First-principles data

## MgAg2Cu, (100) slab, ~10 Å thick ({110} of the parent tetragonal lattice)
r²SCAN results
density of states within about 0.2 eV of the Fermi energy: 0.330 states/eV per atom